DFT results

Formula; Case; Theory; Remark; Atoms-in-molecules (AIM) charge on Cl in the ground state [e]; q_Bader(Cl) with the core hole (hole charge included) [e]; Change in adsorbate Bader electron population from the ground state to the core-hole state (overestimates electron transfer); Spread of the Cl 2p3/2 initial-state shifts across like atoms (highest minus lowest) [eV]
fluorinated monoclinic HfO2(001), with 7.6 bridging F per nm²; "Cl atom (bonded to Al, and to Hf of the surface; one of 2 alike) of intact adsorbed AlCl3, coverage 0.95 per nm²"; r²SCAN on r²SCAN+rVV10 geometries; "one of several forms of this termination; the surface is metastable, as it has a lower form"; -0.77; 0.02; 0.13; 0.26